Calculated properties

## clean aluminum (111) surface, ordered monolayer of the phosphonic acid C2H7O3P (R-PO(OH)2 → RPO3H* + ½ H2, R = ethyl)
r²SCAN+rVV10 on rev-vdW-DF2 geometries results
remark: not checked against measurements; a thicker slab binds a little more weakly; a small difference, which magnifies errors
reaction energy ΔE_r per molecule inserted into the monolayer (from 3.63 to 4.15 molecules/nm², negative if downhill): -2.4 eV
reaction energy ΔE_r per molecule inserted into the monolayer (from 4.15 to 4.84 molecules/nm², negative if downhill): -2.2 eV

## initially bare α-quartz SiO2(0001), closed by siloxane bridges, then modified (added HCl: 7.0 per nm²), recoil ejection of H from the surface, kick along the outward normal to the H atom and not to its ligands, which has 1 H-Cl bond to the surface or its ligands and lies 0.05 Å below the highest atom, 1.44 nm² cell at 0 K
PBEsol on r²SCAN geometries results
remark: not checked against measurements
single-point removal energy of neutral H with no geometry optimization: 4.80 eV

## bare Nb(110) surface, Cl atom (in Cl4Mo; bonded to Mo, and to 3 Nb of the surface; one of 4 alike) of the adsorbed product of the step MoCl5 → MoCl4* + Cl*, adsorbate coverage of 0.81 per nm²
PBEsol ΔSCF on r²SCAN+rVV10 geometries results
remark: its lab check passed, but had no case like this; the product may have lower forms
binding energy of the Cl 2p3/2 photoemission line (zero at the Fermi level, calibrated using one measured line): 200.03 eV

## amorphous InGaZnO_x (In/Ga/Zn molar ratio 2/3/1), O atom (bonded to 3 In and 1 Ga; 2.53 Å from the defect) at an O vacancy with one H 5.5 Å away (charge +1; as H on metal; the missing O was bonded to 1 In and 2 Ga; the metals nearest to the vacant site are Ga at 1.8 Å, Ga at 2.1 Å, In at 2.3 Å, Ga at 2.8 Å and Ga at 3.3 Å)
HSE06 on r²SCAN geometries results
remark: such values missed their lab check; a learned potential made the glass
electric quadrupole coupling constant C_Q of the O-17 nucleus: 2.85 MHz

## IrF6(a) → IrF5(a) + F(a) on the Ir(111) surface with a preadsorbed oxygen density of 7.8 atoms/nm², lateral cell area: 1.03 nm²
harmonic transition-state theory on rev-vdW-DF2 results
remark: this method missed its lab check on clean surfaces' barriers; may be too fast, as any rise to the separated fragments isn't counted
log10(k_f/s⁻¹) at 200 °C: 0.9
log10(k_f/s⁻¹) at 300 °C: 2.9
log10(k_f/s⁻¹) at 400 °C: 4.2
log10 of the reactive uptake coefficient at 300 °C, excluding site blocking by the layer: -0.4

## reactant-side complex (gas-phase protolysis, GeCl3OH + H2O → GeCl2(OH)2 + HCl), calculated as a singlet
ωB97M-V//ωB97X-D3(BJ) results
remark: not checked against measurements
H − H(separated reactants) at 298 K: -29.4 kJ mol⁻¹

## AlN(10-10) with one OH adsorbed at each top-layer Al site and one H at each top-layer N site, intact adsorbed BCl3, adsorbate coverage of 1.08 per nm²
r²SCAN on r²SCAN+rVV10 geometries results
remark: the surface is metastable, as it has a lower form; a bond of the surface opens
change in the vacuum energy level from the adsorbate-free to the adsorbate-covered surface: 1.28 eV

## C diffusing outward at the Ni(111) surface in the ferromagnetic state, initial state: most stable subsurface site down to 2.15 Å, final state: most stable surface site, 2.1 C atoms nm⁻²
RPBE on rescaled rev-vdW-DF2 geometries results
remark: the same calculation in rev-vdW-DF2 missed its lab check
overall energy barrier without zero-point correction: 1.14 eV

## reaction Ru(C2H5)Cp(CO)2* + O* → Ru(CH3CH)Cp(CO)2* + OH* on Ru(0001) precovered with 7.5 O per nm², lateral cell area: 1.59 nm²
harmonic transition-state theory on RPBE//rev-vdW-DF2 results
remark: an adsorbed state may be short-lived; may be too fast, as any rise to the separated fragments isn't counted
log10 of the forward reaction rate per site in s⁻¹ at unit coverages and 200 °C: -6.7
log10 of the forward reaction rate per site in s⁻¹ at unit coverages and 300 °C: -3.4
log10 of the forward reaction rate per site in s⁻¹ at unit coverages and 400 °C: -1.1

## Nb in place of one Si atom in the top plane of the Ru/Si-terminated CsCl-type RuSi(110) surface
rev-vdW-DF2 results
vertical position of Nb above the clean surface's outermost atoms: 0.11 Å
deviation of the niobium atom from the regular lattice position: 0.11 Å
shortest Nb–Ru distance: 2.64 Å
shortest Nb–Si distance: 2.86 Å
Bader effective charge of Nb: 1.14 e
largest atomic displacement in the host lattice: 0.13 Å

## sinoite (Si2N2O), Cr on the Si site (Cr_Si), charge -1, spin 3/2, about C1 symmetry, nucleus: Cr with 1 O at 1.84 Å and 3 N at 1.91 to 1.92 Å, part of the defect and with the most spin
HSE06 hybrid DFT results
remark: not checked against measurements
⁵³Cr quadrupole coupling constant: 33.1 MHz
η_EFG: 0.68

## hexagonal La2O3, F-Si pair (F_O–Si_La), charge +1, spin 1/2, on the O site with 6 La at a mean 2.73 Å, about C1 symmetry, nucleus: La with 6 O at 2.33 to 2.83 Å and 1 F at 2.73 Å, with the most spin
DD-PBE0 on HSE06 geometries results
remark: hardly checked against measurements for such a metal; this charge is never the stable one; the cell is far too small for this state; the orbital term is left out, and may be large; the isotropic part lacks core polarization
isotropic HFCC for lanthanum-139: 64.9 MHz
anisotropic HF constant b of ¹³⁹La (defined by A∥ = a + 2b): 12.1 MHz

## cubic GaAs, Ga-O pair (Ga_As–O_As), charge 0, spin 1/2, about C1 symmetry, nucleus: As with 4 Ga at 2.46 to 2.52 Å, 3.77 Å from the atom with the most spin
r²SCAN on HSE06 geometries results
remark: the isotropic part lacks core polarization; in a test radical the isotropic part was over 25% off the all-electron value
Fermi contact hyperfine constant of ⁷⁵As: 76.5 MHz
b(⁷⁵As) (anisotropic hf term, A∥ = a + 2b): 27.0 MHz

## a-In-Ga-O (cation ratio In:Ga = 1:5), Ga atom (bonded to 5 O; 3.41 Å from the defect) at interstitial H (charge -1; as a hydroxyl; nearest metals In at 2.5 Å, Ga at 2.6 Å, Ga at 2.6 Å, In at 3.0 Å and Ga at 3.2 Å)
LAK on r²SCAN geometries results
remark: such values missed their lab check; a learned potential made the glass; metals trap two of the electrons, and in HSE06 such forms are almost never as stable as charge +1; the sign means little, as η is near 1
⁷¹Ga C_Q: 15.9 MHz

## aqueous cleavage of the B-O bond of [BF3-OSiH3]⁻ (a cluster model of borosilicate glass) by acid hydrolysis with H3O⁺, 3 extra explicit H2O, [etchant] = 1 M, direct route, no adduct
PBE0-D3(BJ)/SMD//B3LYP-D4 results
remark: this method missed its lab check
free energy of the pre-reaction complex with respect to the isolated reactants at 25 °C: 14.7 kJ mol⁻¹
Gibbs free energy of the TS relative to separated reactants, B-O formation with B-O cleavage and H transfer, at 25 °C: 108.8 kJ mol⁻¹
G(product complex) − G(separated reactants) at 25 °C: 21.1 kJ mol⁻¹

## amorphous GeSe2, one Kr atom
rev-vdW-DF2 on r²SCAN+rVV10 geometries results
remark: not checked against measurements; a learned potential made the glass; in some cells counted from a lower form of the glass
solution energy at the most stable site (relative to the free gas, negative if bound, median of 5 cells): -0.19 eV

## chlorinated monoclinic HfO2(-111), with 2.3 terminal Cl and 6.9 bridging Cl per nm², one impact of a neutral 15 eV Ar atom, incident along the normal, aimed at a point 0.1 Å from the highest atom, which is Cl, on a line that passes 0.07 Å from Cl 2.1 Å above the top and 0.70 Å from Hf 0.2 Å below the top, slab at 0 K
r²SCAN molecular dynamics results
remark: the total energy wasn't well conserved; one trajectory, not a mean
final kinetic energy of the remaining atoms after 296 fs: 5.49 eV
potential energy change at the end of the simulation (296 fs): 6.41 eV
energy extracted by the damping forces emulating the rest of the solid over the whole 296 fs run: 2.70 eV

## Nb2O5 in non-crystalline form, reaction Nb-O + H2 → Nb-H + H-O of one molecule with one Nb-O bond, at one 1.88 Å bond selected for low transition-state and product energies, attacked Nb coordinated by 5 O, leaving O by 2 Nb, Nb–O–Nb angle 99°
PBE0-D3(BJ) on r²SCAN+rVV10 geometries results
remark: a learned potential made the glass; reducing the cations instead may be far more favourable; the attacked bond doesn't fully break
calculated zone-center band gap of the transition-state supercell: 4.82 eV
calculated cell bandgap at the Γ point after the reaction: 4.83 eV

## Ga substituting for Hf near the a-HfO2/a-InGaZnO4 interface, 2.0 Å deep in the a-HfO2 layer measured from interface 2, bonded to 6 O
HSE06 hybrid DFT results
remark: one site in one model; a metastable level; involves a charge at which the stack's own anions bond to each other; not converged with the cell's size; this method missed its lab check
ε(+1/0) − E_VBM, a-InGaZnO4: 2.11 eV
conduction band minimum of amorphous InGaZnO4 minus the (+1/0) charge transition level: 0.51 eV
ε(+1/0) − E_VBM, a-HfO2: 1.63 eV
conduction band minimum of amorphous HfO2 minus the (+1/0) charge transition level: 3.92 eV

## silicon substituting for boron next to an adsorbed hydrogen atom in suspended monolayer h-BN
rev-vdW-DF2 results
remark: the conduction band edge is a weakly bound state; such values missed their lab check
(0/+) level's depth below the conduction band minimum: 6.21 eV

## C vacancy with added 2 H near the interface of SiO2 on the polar faces of 4H-SiC, distance from interface 1 3.8 Å, within 4H-SiC, (0001) Si-face in contact with SiO2
HSE06 hybrid DFT results
remark: one site in one model
net spin magnetic moment in charge state -2: 0.00 μB

## aqueous reaction HF + C6H8O3Si (SMILES O[Si](O)(O)c1ccccc1) → SiF(OH)3 + C6H6 (SMILES c1ccccc1), in pure water, 1 M undissociated molecules, continuum solvation only
LC-ωPBE-D3(BJ)/SMD//B3LYP-D4 results
remark: checked against only a few measurements; the continuum hydrates HF too weakly
Gibbs free energy of reaction at 25 °C: -138.0 kJ mol⁻¹

## clean silver (111) surface, ordered monolayer of the alkyne C6H10 (R-C≡CH → RCC* + ½ H2, R = butyl), molecules packed at 5.56 per nm², 2 to a cell
r²SCAN+rVV10 on rev-vdW-DF2 geometries results
remark: not checked against measurements
reaction energy per molecule relative to the uncoated surface and gas-phase molecules (negative = favorable): -0.47 eV
WF of the uncoated surface: 4.53 eV

## reaction 5 MoH2Cp2(g) + 9 SiH2Cl2(g) → Mo5Si3(s) + 10 CpH(g) + 6 SiHCl3(g) + 6 H2(g)
RPBE//rev-vdW-DF2 results
remark: this method missed its lab check, putting depositions too far uphill
ΔE_rxn (electronic): -3.70 eV
reaction free energy at 200 °C with each gas at 1 bar: -8.91 eV
reaction free energy at 300 °C with each gas at 1 bar: -10.02 eV
reaction free energy at 400 °C with each gas at 1 bar: -11.11 eV